Calculated properties

Task: estimate the r²SCAN result for an O atom (bonded to 2 In and 1 Ga; 2.75 Å from the defect) at interstitial H (charge +1; as a hydroxyl; nearest metals Ga at 2.2 Å, In at 2.6 Å, In at 3.0 Å, Ga at 3.1 Å and In at 3.2 Å) in In-Ga-O in the amorphous phase (In:Ga at. ratio 3:1) (remark: not checked against measurements; a learned potential made the glass; without the cell's charged background, about 0.2 eV higher per unit of positive charge; with the core hole its sign may differ).
Answer: O 1s binding energy shift in the initial-state approximation, relative to the O mean in the pristine film -0.42 eV and change in the atom's initial-state O 1s binding energy on introducing the defect 0.01 eV

Q: What does r2SCAN-D4//ωB97X-D3(BJ) give for SnCl4 + (CH3)2NNH2 → Sn(CH3N(CH3)NH)Cl3 + HCl (protonolysis, gas phase)?
A: The enthalpy change from reactants to products at 298 K is 59.2 kJ mol⁻¹.

Task: estimate the CCSD(T)//ωB97X-D3(BJ) result for the gas-phase reaction B(CH3)(OH)2 + H2O → B(OH)3 + CH4.
Answer: enthalpy change from reactants to products at 298 K -119.6 kJ mol⁻¹

Q: What does HSE06 give for O-vacancy defect in a-In-Ga-Zn-O of metal composition In:Ga:Zn = 5:1:3 (atomic) (4 sites averaged, 3 In and 1 Zn around the O site) (remark: a learned potential made the glass; not checked against measurements)?
A: The lowest single-hop vacancy migration barrier, charge +2 is 0.63 eV.

Q: What does r2SCAN+rVV10 give for the band of the antisymmetric N-H stretch of NH2 bonded to Si (4 modes per cell) at the reacting site before the step N-H* + MoO2Cl2 → N-MoO2Cl* + HCl on Si(100)-(2×1), with one NH2 and one H on each dimer, and every NH2 on the same side of the row (1.2 nm² cell) (remark: not checked against measurements)?
A: The surface-normal component of the infrared intensity per cell is 4.1 km/mol.

Task: estimate the DD-r2SCAN result for an Ag dopant on an Al site in α-aluminum(III) oxide (space group R-3c, No. 167) (overall spin moment 1 μB when the defect charge is -1, 0 μB when it is -2) (remark: such values missed their lab check).
Answer: classical (Franck-Condon) emission energy for radiative electron capture at charge -1 3.84 eV, vertical electron photoionization energy of the defect in charge state -2 7.02 eV, photon energy of vertical emission on hole capture at charge -2, if radiative 3.13 eV and vertical absorption energy for exciting a valence band electron to the defect at charge -1 6.31 eV

Task: estimate the harmonic transition-state theory on r2SCAN+rVV10//rev-vdW-DF2 result for the reaction CH3C(CH)NCHCH* → CH3CCH* + CHCHN* on Ni/Si-terminated NiSi(010) (axes b < a < c) (remark: the same calculation in rev-vdW-DF2 missed its lab check on barriers).
Answer: log10 of the forward rate constant in s⁻¹ at 200 °C 0.4, log10 of the forward rate constant in s⁻¹ at 300 °C 2.5, log10 of the forward rate constant in s⁻¹ at 400 °C 4.0 and base-10 logarithm of the per-site reverse rate constant in s⁻¹ at 300 °C and unit coverages 0.1

Task: estimate the r2SCAN+rVV10 result for the ligand transfer F* + SiHCl(CH3)2 → H* + SiFCl(CH3)2, which hands H to a top La atom (originally bonded to 9 F) on (0001) LaF3 surface (in-plane supercell area: 1.33 nm2) (remark: this method missed its lab check on barriers; a higher saddle may lie on the way; a lower path may exist; the barrier may be largely the molecule's release from another site; the saddle covers only a later part of the step).
Answer: intrinsic activation energy (relative to the adsorbed reactant) 1.10 eV, TS energy relative to separated reactants 0.48 eV and overall activation barrier including product desorption (maximum energy increase from any state to a subsequent one) 1.62 eV

Task: estimate the r²SCAN result for GaSb (F-43m) with Ge on 1.56% of the Ga sites (2.7×10²⁰ cm⁻³) (periodic array of neutral dopants, at the undoped r2SCAN+rVV10 lattice, no spin-orbit coupling) (remark: not checked against measurements).
Answer: ΔE_VBM (doped minus undoped, host cores aligned) -0.021 eV, Bloch spectral weight of the VB edge 100 % and Ge contribution to the valence band maximum 0.2 %

Task: estimate the HSE06 on r2SCAN+rVV10 geometries result for polar orthorhombic (Pca21) ZrO2 with Al on 6.25% of the cation sites and Cl on 3.12% of the anion sites (0 GPa, Zr30Al2O62Cl2 quasirandom supercell, single configuration) (remark: not checked against measurements).
Answer: calculated VBM–CBM gap (counting any defect levels) 5.4 eV

Task: estimate the PBEsol on HSE06 geometries result for a N dopant on an O site next to a Ta dopant on a Hf site in m-hafnium(IV) oxide (charge +1, spin 1/2, on the O site with 3 Hf at a mean 2.08 Å, about C1 symmetry, nucleus: O with 1 Ta at 2.17 Å and 3 Hf at 2.18 to 2.29 Å, 2.85 Å from the atom with the most spin) (remark: this charge is never the stable one).
Answer: isotropic hyperfine interaction with the oxygen-17 nucleus -5.64 MHz, anisotropic ¹⁷O hyperfine coupling constant b (A∥ = a + 2b) -4.19 MHz, oxygen-17 quadrupole coupling constant (QCC) -1.61 MHz and Voronoi atomic spin population ρ 0.026 electrons

Task: estimate the ωB97M-V//ωB97X-D3(BJ) result for the product complex of the gas-phase ligand exchange Ta(CH3O)5 + Zn(C2H5)2 → Ta(C2H5)(CH3O)4 + Zn(C2H5)(CH3O) (singlet) (remark: not checked against measurements).
Answer: relative enthalpy at 298 K (vs. separated reactants) -78.7 kJ mol⁻¹

Task: estimate the r2SCAN+rVV10 result for a surface O atom (bonded to Si, and to Sb of the adsorbate; 0.4 Å below the adsorbate-free surface's top heavy atom) beside the adsorbed product of the step O-SbCl2* + H2O → O-SbCl(OH)* + HCl (earlier: SbCl3 binds at O-H and loses Cl as HCl) on α-cristobalite SiO2(101) slab with single (Q3) silanols at a coverage of 4.9 nm⁻² (surface coverage 0.61 nm⁻²) (remark: the product may have lower forms).
Answer: length of the O–Si bond 1.61 Å and length of the O-Sb bond to the adsorbed species 1.94 Å

Task: estimate the PBE0-D3(BJ)//ωB97X-D3(BJ) result for the gas-phase reaction Si(CH3)3(OH) + H2O → Si(CH3)2(OH)2 + CH4.
Answer: enthalpy change from reactants to products at 298 K -109.5 kJ mol⁻¹

Q: What does r²SCAN give for N-on-O substitutional defect near the amorphous HfO2/amorphous InGaZn4O7 heterointerface (layer: amorphous HfO2, distance from interface 2: 1.7 Å, bonded atoms: 3 Hf) (remark: one site in one model; one charge is only metastable; the same calculation in HSE06 missed its lab check)?
A: The defect level (+1/0) above EV of a-InGaZn4O7 is 1.50 eV.

Task: estimate the PBE0-D3(BJ)//ωB97X-D3(BJ) result for the pre-reaction complex of the gas-phase ligand exchange Mo(CH3)3F3 + Al(CH3)3 → Mo(CH3)4F2 + Al(CH3)2F (singlet state) (remark: not checked against measurements).
Answer: relative enthalpy at 298 K (vs. separated reactants) -64.3 kJ mol⁻¹

Q: What does LAK on r2SCAN geometries give for a Ga atom (bonded to 4 O; 2.72 Å from the defect) at an O vacancy holding two H (charge +2; as one H on metal and a hydroxyl; the missing O was bonded to 3 Ga; nearest metals Ga at 1.9 Å, Ga at 2.3 Å, Ga at 2.5 Å, Ga at 2.7 Å and Ga at 2.9 Å) in Ga2O3 (amorphous) (remark: such values missed their lab check; a learned potential made the glass)?
A: The ⁷¹Ga C_Q is 8.9 MHz.

Task: estimate the RPBE//rev-vdW-DF2 result for the reaction Ni(CH2CHCH2)(Cp)* → Ni(CH2CCH2)(Cp)* + H* on Ni-terminated δ-Ni2Si(100) (axes b < a < c) precovered with 22.9 Ni per nm² (periodic surface cell of 1.05 square nanometres) (remark: an adsorbate's ring lies on the surface, and has nearly left its metal; an adsorbed state may be short-lived; the program warned about an electronic state).
Answer: intrinsic activation energy of the surface step, from the adsorbed reactant 1.15 eV

Q: What does harmonic transition-state theory on optB88-vdW//rev-vdW-DF2 give for the reaction SiHCl3* → SiCl3* + H* on Si-terminated tetragonal MoSi2(112) precovered with 5.6 I per nm² (1.24 nm² cell) (remark: the same calculation in rev-vdW-DF2 missed its lab check on clean surfaces' barriers; the surface itself rearranges; the barrier may be too high, as the path starts above the reactants' lowest state; the layer rearranges into a higher form than its reference, and a lower one may exist; the search may have missed a lower arrangement of the layer; may be too fast, as any rise to the separated fragments isn't counted)?
A: The log10 of the forward rate constant in s⁻¹ at 200 °C is -10.8, the log10 of the forward rate constant in s⁻¹ at 300 °C is -6.8 and the log10 of the forward rate constant in s⁻¹ at 400 °C is -3.9.

Task: estimate the rev-vdW-DF2//r2SCAN+rVV10 result for trisilylamine adsorbed on chlorinated rutile TiO2(110), with 2.6 terminal Cl and 2.6 bridging Cl per nm² (coverage 0.87 per nm², reacted: split into Si2NH7 (unbound) and SiH2Cl (with Cl from the surface, on O), 1 Si-N and 1 Si-H bonds opened and 1 N-H bond formed) (remark: not checked against measurements; electrons probably enter the slab's conduction band, so it's sensitive to the cell and method; depends on the slab's thickness; other products may be lower).
Answer: reaction energy for chemisorption from the gas, with reaction at the surface (negative = exothermic) -1.90 eV

Task: estimate the r2SCAN molecular dynamics result for the recoil ejection of N from the surface of TiN(111), with a full layer of F in the places of the next N (one trajectory with 17.59 eV imparted along the outward normal to N lying 2.45 Å below the uppermost atom and held to the surface by 6 N-Ti bonds, 0.93 nm² surface cell at 0 K).
Answer: height of the N atom above its initial position at 37.02 fs 3.55 Å, height of the N atom above its initial position at 48.81 fs 4.08 Å, height of the N atom above its initial position at 60.76 fs 4.52 Å and height of the N atom above its initial position at 77.08 fs 5.05 Å

Task: estimate the r2SCAN+rVV10 with HSE06 band edges result for Sn on Ge's site in Ge4SeS3 (space group P-1) (an ordered alloy, on the 2i site with 3 S neighbours at a mean 2.44 Å, with the pure elements as reservoirs) (remark: not checked against measurements).
Answer: defect formation energy with EF halfway between the VBM and CBM -0.48 eV and favoured charge state with the Fermi energy at the middle of the band gap 0.00 e

Q: What does ωB97M-V//r2SCAN+rVV10 give for the reaction Ga* + 3 F* + 2 Sn(acac)2(g) → Ga vacancy + GaF(acac)2(g) + 2 SnF(acac)(g) at a top Ga atom (originally bonded to 6 F) on sixfold-coordinated site on GaF3(01-12) (in-plane supercell area: 2.01 nm2) (remark: r2SCAN+rVV10 missed its lab check on which materials etch)?
A: The overall reaction energy, normalised to the number of atoms removed is 2.91 eV.

Q: What does PBE0-D3(BJ)//ωB97X-D3(BJ) give for the reactant complex of the gas-phase protolysis Ta(CH3O)5 + N2H4 → Ta(NH2NH)(CH3O)4 + CH3OH (singlet) (remark: not checked against measurements)?
A: The relative enthalpy at 298 K (vs. separated reactants) is -77.0 kJ mol⁻¹.